Simulation summary

| Formula | Symmetry | System | Method | Result |
|---|---|---|---|---|
| Ge₂S₅Sc₂ | P3̄m1, no. 164 | - | vdW-DF-cx | hole mass (harmonic mean over directions) 0.486 m_e |
| ordered Rb₀.₅K₀.₅Cl | P4/mmm, no. 123 | -2.4% axial strain along [001] at fixed cross-section | DFT (PBE) | lowest optical phonon at the zone centre (negative if imaginary) 31.07 cm⁻¹; mean electronic relative permittivity 2.602; long-wavelength refractive index (mean over directions) 1.613; birefringence (extraordinary less ordinary index) -0.006 |